When orthorhombic La₄AsO₂ (Pnma) is calculated with r2SCAN+rVV10 (remark: the magnetic order is undecided), the magnetic moment is 0.00 μB per atom.
We ran r2SCANh on layered LiMoO2 (R-3m) and found that its magnetic moment is 0.00 μB per atom.